{"compound": "ordered Si₀.₇₅Ge₀.₂₅S", "space_group": "Cm, #8", "method": "r²SCAN+D3(BJ)", "formation energy [eV atom⁻¹]": -0.49}
{"compound": "InTiGa₂", "space_group": "P4/mmm, #123", "method": "AM05", "formation energy [eV atom⁻¹]": -0.23}
{"compound": "Ti₂V₂CN₃", "space_group": "Pm, #6", "method": "PET-MAD-S 1.6 (machine-learned potential)", "formation energy [eV atom⁻¹]": -1.43}
{"compound": "LaAuZn₂Ga", "space_group": "Imm2, #44", "method": "optB88-vdW", "remark": "doubtful: it includes the strain energy of another functional's geometry", "formation energy [eV atom⁻¹]": -0.51}
{"compound": "Ba3LaY3O9", "space_group": "R3", "method": "r²SCAN", "formation energy [eV atom⁻¹]": -3.42}
{"compound": "HfTi₂GaB", "space_group": "P4/mmm, #123", "method": "PBEsol", "formation energy [eV atom⁻¹]": -0.41}
{"compound": "In₄Co", "space_group": "I4/mmm, #139", "method": "r²SCAN", "formation energy [eV atom⁻¹]": 0.13}
{"compound": "Mg₂SnSe₄", "space_group": "I4̄2m, #121", "method": "HSE06", "formation energy [eV atom⁻¹]": -0.96}
{"compound": "Hf₂Ni₂AlSb", "space_group": "I4̄2d, #122", "method": "PBEsol", "formation energy [eV atom⁻¹]": -0.67}
{"compound": "MgGa₂", "space_group": "P6/mmm, #191", "method": "r²SCAN", "formation energy [eV atom⁻¹]": -0.08, "experimental value": "MgGa2 (phase not stated): formation enthalpy = -34.2 kJ/mol (referred to solid Mg and solid Ga)"}
{"compound": "LiTlS", "space_group": "P3m1, #156", "method": "r²SCAN", "formation energy [eV atom⁻¹]": -0.89}
{"compound": "HgSnAsSb", "space_group": "I2₁2₁2₁, #24", "method": "PET-OMAD-S (machine-learned potential)", "formation energy [eV atom⁻¹]": 0.04}
{"compound": "VMoSi₄", "space_group": "C2/m, #12", "method": "HSE06", "formation energy [eV atom⁻¹]": -0.50}
{"compound": "GeAl₂ZrO₆", "space_group": "P3̄m1, #164", "method": "PBEsol", "formation energy [eV atom⁻¹]": -2.54}
{"compound": "PdAl₂", "space_group": "Fm3̄m, #225", "method": "r²SCAN", "formation energy [eV atom⁻¹]": -0.64}
{"compound": "Ti₃W₂Ru", "space_group": "P4/mmm, #123", "method": "WC", "remark": "doubtful: it includes the strain energy of another functional's geometry", "formation energy [eV atom⁻¹]": -0.23}
{"compound": "CaYSeS", "space_group": "R3m, #160", "method": "r²SCAN+rVV10", "formation energy [eV atom⁻¹]": -2.31}
{"compound": "In₆AlAs₇", "space_group": "R3m, #160", "method": "PBEsol", "formation energy [eV atom⁻¹]": -0.22}
{"compound": "Ta₂Ti₂Ru", "space_group": "I4/mmm, #139", "method": "HSE06", "remark": "doubtful: it includes the strain energy of another functional's geometry", "formation energy [eV atom⁻¹]": -0.23}
{"compound": "ordered HgS₀.₂₅Te₀.₇₅", "space_group": "P3m1, #156", "method": "HSE06", "formation energy [eV atom⁻¹]": -0.22}
{"compound": "ZnPbSn₂Te₄", "space_group": "P2/m, #10", "method": "r²SCAN-L", "remark": "doubtful: it includes the strain energy of another functional's geometry", "formation energy [eV atom⁻¹]": -0.27}
{"compound": "SrAlAuS3", "space_group": "Cmcm", "method": "MS1", "remark": "doubtful: it includes the strain energy of another functional's geometry", "formation energy [eV atom⁻¹]": -1.07}
{"compound": "HgCd₂ZnTe₄", "space_group": "I4̄, #82", "method": "MS-B86bl", "formation energy [eV atom⁻¹]": -0.38}
{"compound": "YTi₂Al₉", "space_group": "P3̄m1, #164", "method": "r²SCAN", "formation energy [eV atom⁻¹]": -0.40}